Computed values

crystal & system & functional & remark & result \\
\hline
reduced-density amorphous InGaZnO4 (ρ = 4.75 g cm⁻³) & O atom (bonded to 3 In and 1 Ga at 1.88 to 2.64 Å), defect-free, melt-quenched sample 6 & LAK on r²SCAN geometries & such values missed their lab check; a learned potential made the glass & ¹⁷O quadrupolar coupling constant C_Q 1.21 MHz \\
amorphous multicomponent oxide with In, Ga and Zn cations in a mole ratio of 5:1:3 & O atom (bonded to 2 In and 1 Ga at 1.91 to 2.15 Å), defect-free, melt-quenched sample 3 & r²SCAN with semicore states & such values missed their lab check; a learned potential made the glass & ¹⁷O quadrupolar coupling constant C_Q 5.33 MHz \\
amorphous Ga-Zn mixed oxide with a molar Ga-to-Zn ratio of 1:2 & O atom (bonded to 1 Ga and 3 Zn at 1.91 to 2.04 Å), defect-free, melt-quenched sample 1 & r²SCAN with semicore states & such values missed their lab check; a learned potential made the glass & ¹⁷O quadrupolar coupling constant C_Q 1.79 MHz \\
amorphous multicomponent oxide with In, Ga and Zn cations in a mole ratio of 10:1:1 & O atom (bonded to 3 In at 2.07 to 2.17 Å), defect-free, melt-quenched sample 3 & DFT-r2SCAN & such values missed their lab check; a learned potential made the glass & ¹⁷O quadrupolar coupling constant C_Q 6.41 MHz; asymmetry parameter η of the electric field gradient tensor 0.28 \\
Ga2O3 with an amorphous structure & O atom (bonded to 3 Ga; 2.68 Å from the defect) (the lower in coupling of 2 such) at an O vacancy holding one H (charge -1; as H on metal; the missing O was bonded to 3 Ga; nearest metals Ga at 1.1 Å, Ga at 1.6 Å, Ga at 2.5 Å, Ga at 3.1 Å and Ga at 3.4 Å) & HSE06 on r²SCAN geometries & such values missed their lab check; a learned potential made the glass; metals trap two of the electrons, and in HSE06 such forms are almost never as stable as charge +1 & ¹⁷O quadrupolar coupling constant C_Q -6.29 MHz \\
amorphous In-Ga mixed oxide with a molar In-to-Ga ratio of 1:1 & O atom (bonded to 1 In and 2 Ga; 3.19 Å from the defect) at interstitial H (charge -1; as H on metal; nearest metals In at 1.8 Å, Ga at 2.1 Å, In at 2.3 Å, Ga at 3.3 Å and In at 3.4 Å) & DFT-r2SCAN & such values missed their lab check; a learned potential made the glass; usually not the lowest form at this charge & ¹⁷O quadrupolar coupling constant C_Q 5.18 MHz; asymmetry parameter η of the electric field gradient tensor 0.72 \\
amorphous In-Ga-Zn oxide (In:Ga:Zn = 2:2:1) & O atom (bonded to 1 In, 1 Ga and 1 Zn; to 1 In, 2 Ga and 1 Zn without the defect; 4.00 Å from the defect) at interstitial H (charge -1; as a hydroxyl; nearest metals Ga at 2.4 Å, In at 2.6 Å, In at 2.7 Å, In at 3.2 Å and In at 3.2 Å) & LAK on r²SCAN geometries & such values missed their lab check; a learned potential made the glass; metals trap two of the electrons, and in HSE06 such forms are almost never as stable as charge +1; includes a lasting rearrangement of the glass & ¹⁷O quadrupolar coupling constant C_Q -3.95 MHz \\
amorphous multicomponent oxide with In, Ga and Zn cations in a mole ratio of 4:2:3 & O atom (bonded to 1 In, 1 Ga and 2 Zn; 3.69 Å from the defect) at an O vacancy (charge 0; the missing O was bonded to 3 In and 1 Zn; nearest metals In at 1.9 Å, In at 2.2 Å, Zn at 2.3 Å, In at 2.3 Å and Zn at 3.2 Å) & LAK on r²SCAN geometries & such values missed their lab check; a learned potential made the glass; it may ionize in a larger cell & ¹⁷O quadrupolar coupling constant C_Q -2.11 MHz \\
amorphous multicomponent oxide with In, Ga and Zn cations in a mole ratio of 3:1:2 & O atom (bonded to 2 In and 2 Zn at 1.94 to 2.27 Å), defect-free, melt-quenched sample 5 & r²SCAN with semicore states & such values missed their lab check; a learned potential made the glass & ¹⁷O quadrupolar coupling constant C_Q 0.81 MHz \\
amorphous multicomponent oxide with In, Ga and Zn cations in a mole ratio of 3:2:1 & O atom (bonded to 1 In, 1 Ga and 1 Zn; 3.63 Å from the defect) at an O vacancy holding one H (charge -1; as H on metal; the missing O was bonded to 2 In and 1 Zn; nearest metals In at 2.0 Å, Zn at 2.3 Å, In at 2.5 Å, Ga at 2.8 Å and Ga at 3.4 Å) & LAK on r²SCAN geometries & such values missed their lab check; a learned potential made the glass; it may ionize in a larger cell; metals trap two of the electrons, and in HSE06 such forms are almost never as stable as charge +1; the sign means little, as η is near 1 & ¹⁷O quadrupolar coupling constant C_Q 3.12 MHz \\
amorphous multicomponent oxide with In, Ga and Zn cations in a mole ratio of 1:1:2 & O atom (bonded to 1 In, 1 Ga and 1 Zn; 2.83 Å from the defect) at an O vacancy holding two H (charge 0; as two H on metals; the missing O was bonded to 1 In, 1 Ga and 2 Zn; nearest metals In at 1.9 Å, Zn at 2.4 Å, Zn at 2.4 Å, Ga at 2.7 Å and Zn at 3.4 Å) & DFT-r2SCAN & such values missed their lab check; a learned potential made the glass; includes a lasting rearrangement of the glass & ¹⁷O quadrupolar coupling constant C_Q 5.01 MHz; asymmetry parameter η of the electric field gradient tensor 0.07 \\
amorphous In-Zn oxide (In:Zn = 1:1) & O atom (bonded to 2 In and 2 Zn; 2.56 Å from the defect) at an O vacancy holding two H (charge +2; as one H on metal and a hydroxyl; the missing O was bonded to 4 In; nearest metals In at 1.9 Å, In at 2.2 Å, In at 2.3 Å, In at 2.3 Å and Zn at 3.5 Å) & HSE06 on r²SCAN geometries & such values missed their lab check; a learned potential made the glass & ¹⁷O quadrupolar coupling constant C_Q -2.21 MHz \\